Computed values

Q: What does r²SCAN+rVV10 give for the reaction Zn(CH3)2(g) + H* → ZnCH3* + CH4(g) (exchange with a surface group; the molecule's C atom bonds to the surface group's H atom, and the rest of the molecule stays on the surface) at a surface P atom on InP(001)-2×2:H (one H on each dimer, 1.39 nm² cell) (remark: not checked against measurements)?
A: The energy barrier measured from the adsorbed state is 0.92 eV, the ΔE_TS with reactants at infinite separation as reference is 0.28 eV, the backward barrier from the adsorbed products is 1.61 eV and the overall energy barrier including desorption (largest rise from any state to a later one) is 0.92 eV.